Computed values

SevenNet-0 (machine-learned potential) predicts that YLaNa<sub>2</sub>Te<sub>4</sub> [P2/m, no. 10] has a formation energy from the elements of -1.4 eV per atom.